Calculated properties

Mo self-adatom at a close-packed step on Mo(110), Ti impurities filling alternate edge positions; transition-state theory on r2SCAN+rVV10 with PBEsol's prefactor (remark: this method missed its lab check on barriers; the adatom is metastable, as it's lower once it enters or rearranges the surface; the slab's magnetism may be an artefact; the added element's arrangement is assumed); k_edge per path for hopping along the step foot (T = 25 °C): 1.1 s⁻¹; k_edge per path for hopping along the step foot (T = 100 °C): 340 s⁻¹; k_edge per path for hopping along the step foot (T = 250 °C): 230000 s⁻¹; k_edge per path for hopping along the step foot (T = 400 °C): 8.6e+06 s⁻¹
monoclinic GaAl₇N₈ (space group Cm, monoclinic), Ge_{Ga}, ordered phase of the alloy; r2SCAN meta-GGA; no. of unpaired electrons for defect charge +1: 0.0; no. of unpaired electrons for defect charge 0: 1; no. of unpaired electrons for defect charge -1: 0.0
Si₄₄N₆₂H₂₆ supercell representing amorphous SiN:H with 20 at% H, one N2 molecule, permeation bottleneck of one glass cell, within a ring comprising 9 silicon and 9 nitrogen atoms, nearest atom of the undisturbed matrix 1.68 Å from the centre, shortest contact 2.06 Å, N to H; transition-state theory on r2SCAN+rVV10 (remark: not checked against measurements; the glass is a bond-switching model; for the intact gas, which may also react with the glass; uncertain by an order of magnitude or more; a real film may be far more permeable); log10(P in mol/m/s/Pa) for the given cell, dilute-gas regime, 25 °C: -36.2; log10(P in mol/m/s/Pa) for the given cell, dilute-gas regime, 200 °C: -28.5; log10(P in mol/m/s/Pa) for the given cell, dilute-gas regime, 400 °C: -24.5
pristine Ru(0001), reaction [C6H5N]H* + Hf(OtBu)4 → [C6H5N]Hf(OtBu)3* + tBuOH (Hf(OtBu)4 = tetrakis(tert-butoxo)hafnium) at a full inhibitor layer of aniline (bound by aniline → C6H6N* + ½ H2; 1.9 per nm²), 1.57 nm² surface unit cell, gas-phase pressure of 10 Pa; transition-state theory on r2SCAN+rVV10 (remark: not checked against measurements; with estimated vibrations); log10 of the first-order rate constant for desorption of the gaseous product in s⁻¹ at 250 °C: 5.8; decadic logarithm of the reaction probability per incident molecule at 250 °C: -4.2
amorphous InGaZnO₄ (a-InGaZnO₄), Zn atom (bonded to 5 O; to 4 O without the defect; 3.68 Å from the defect) at interstitial H (charge -1; as a hydroxyl; nearest metals Zn at 2.4 Å, Ga at 2.5 Å, Ga at 2.7 Å, Zn at 2.9 Å and Zn at 2.9 Å); r2SCAN meta-GGA (remark: such values missed their lab check; a learned potential made the glass; it may ionize in a larger cell; metals trap two of the electrons, and in HSE06 such forms are almost never as stable as charge +1; the sign means little, as η is near 1); C_Q(⁶⁷Zn): -22.2 MHz; asymmetry parameter of the nuclear quadrupole interaction: 0.94
the aqueous conversion of [Hf(HPO4)(H2O)6]²⁺ (dodecahedral, singlet, ligand bound by 2 phosphoryl O, protonated at phosphoryl O) to [Hf(H2PO4)(OH)(H2O)4]²⁺ (pentagonal bipyramidal, singlet, ligand bound by 2 phosphoryl O, protonated at phosphoryl O ×2), balanced by liquid water; ligand, in any protonation state: phosphate; PBE0-D3(BJ)/SMD//B3LYP-D4 with no outer waters (remark: not checked against measurements); standard Gibbs free energy change at 25 °C: -4.5 kJ mol⁻¹
m-HfO₂, N_{O}–Hᵢ, on O bonded to 3 Hf at 2.08 Å on average, magnetization 1 μB per cell at charge +1 and 0 μB per cell at charge 0; HISS (remark: one charge is never the lowest (negative U); such values missed their lab check); vertical photoluminescence energy for electron capture at charge +1: 3.35 eV; vertical photoionisation energy for electron release from charge state 0: 6.19 eV
otherwise hydrogen-terminated Si(001) 2x1 surface with rebonded SB-type steps, reaction SiH2I2(g) → SiH2I* + I* (dissociative adsorption) at two neighbouring rebonded atoms at a step's foot (bare Si and bare Si), slab model with a 4.73 nm² lateral cell; RPBE//r2SCAN+rVV10 (remark: r2SCAN+rVV10 missed its lab check on barriers); activation energy from the adsorbed state: 0.21 eV; ETS relative to separated reactants: 0.16 eV; reverse reaction barrier: 2.06 eV
clean Cu(111) vs. methylated amorphous SiO₂ as a proxy for SiOCH, with Si-CH₃ and OH densities of 2.8 and 1.4 nm⁻², initial uptake of trihydrido(trimethylamine)aluminium with no inhibitor, 10 Pa precursor partial pressure; transition-state theory on rev-vdW-DF2//r2SCAN+rVV10 (no better than guessing on published processes) (remark: this method missed its lab check on sticking probabilities; first steps on ideal surfaces, not a film's selectivity; one patch of a glass that a learned potential made; the slab may have a lower form; this approach missed its lab check on selectivity; uptake on Cu(111) may be too high); log10 of the ratio of the uptake rate on Cu(111) to that on SiOCH at 150 °C: 2.3; log10 of the ratio of the uptake rate on Cu(111) to that on SiOCH at 250 °C: 2.8; log10 of the ratio of the uptake rate on Cu(111) to that on SiOCH at 350 °C: 3.1
gas-phase reaction TaF4(OEt) → TaF4(OH) + C2H4; ωB97M(2)//PBE0-D3(BJ) (remark: not checked against measurements); one-step enthalpy of the transition state relative to the reactants at 298 K: 213.1 kJ mol⁻¹
non-crystalline In–Ga–Zn oxide with [In]:[Ga]:[Zn] = 2:3:1, O atom (bonded to 3 Ga; 3.09 Å from the defect) at interstitial H (charge -1; as H on metal; nearest metals Ga at 1.8 Å, In at 2.0 Å, Ga at 2.8 Å, Ga at 3.0 Å and Ga at 3.2 Å); LAK on r2SCAN geometries (remark: such values missed their lab check; a learned potential made the glass; usually not the lowest form at this charge); ¹⁷O quadrupole coupling constant (C_Q): 5.11 MHz
gas-phase reaction SnCl3(OSiMe3) → SnCl3 + OSiMe3; a collision-limit estimate on r2SCAN-D4//PBE0-D3(BJ) (remark: not checked against measurements); upper bound on log10(k∞/s⁻¹) at 200 °C: -19.4; upper bound on log10(k∞/s⁻¹) at 300 °C: -12.6; upper bound on log10(k∞/s⁻¹) at 400 °C: -7.8